| formula | space group | functional | result |
|---|---|---|---|
| tetragonal ordered Ta₀.₇₅Nb₀.₂₅ | P4/mmm, #123 | r2SCAN | interband ε2 (0.5 eV) 12; interband ε2 (0.75 eV) 5.9; interband ε2 (1 eV) 6.4; interband ε2 (1.25 eV) 7.9; interband ε2 (1.5 eV) 7.9; interband ε2 (2 eV) 7.1 |
| HfPd6Au2 | P42/mnm | r2SCAN | electrons per atom (filled shells, Hf 5d) 2.7; band centre from the Fermi level (filled shells, Hf 5d) -3.48 eV; electrons per atom (filled shells, Pd 4d) 9.3; band centre from the Fermi level (filled shells, Pd 4d) -2.60 eV; electrons per atom (filled shells, Au 5d) 9.6; band centre from the Fermi level (filled shells, Au 5d) -4.66 eV |
| tetragonal LaPtCuGe₂ | P4/nmm, #129 | r2SCAN | electrons per atom (filled shells, Cu 3d) 9.7; band centre from the Fermi level (filled shells, Cu 3d) -3.21 eV; electrons per atom (filled shells, Ge 4s) 1.4; band centre from the Fermi level (filled shells, Ge 4s) -8.85 eV; electrons per atom (filled shells, Ge 4p) 2.9; band centre from the Fermi level (filled shells, Ge 4p) -3.31 eV |
| monoclinic TlMgTiBr₆ | Cc, #9 | r2SCAN+U+rVV10 | effective density of valence states at 300 K 3.6e+20 per cm³; distance to the next valence band of its spin 0.00 eV; distance to the valence top of the other spin 0.48 eV |
| orthorhombic Sr₂Mg₃ | Cmce, #64 | r2SCAN | interband ε2 (0.5 eV) 83; interband ε2 (0.75 eV) 53; interband ε2 (1 eV) 30; interband ε2 (1.25 eV) 18; interband ε2 (1.5 eV) 10; interband ε2 (2 eV) 5.5 |
| cubic NaMgHgSb | F-43m, #216 | r2SCAN | energy above hull 127 meV/atom; cohesive energy 1.82 eV/atom; density 6.40 g/cm³; formation energy with spin-orbit coupling -0.374 eV/atom |
| tetragonal CaHf₂Pd₃ | P4/mmm, #123 | r2SCAN | volume 19.7 Å³/atom |
| orthorhombic Sr₅VN₅ | Pbcm, #57 | r2SCAN shifted to the HSE06 gap | refractive index at 589 nm (along a) 2.58; refractive index at 589 nm (along b) 2.63; refractive index at 589 nm (along c) 2.58 |